{"compound": "PtSi contact on BeTe (110)", "method": "DFT-r2SCAN", "interface energy per unit area [J/m2]": 1.09}
{"compound": "MgCu2 contact on Ge (001)", "method": "DFT-r2SCAN", "interface energy per unit area [J/m2]": 0.56}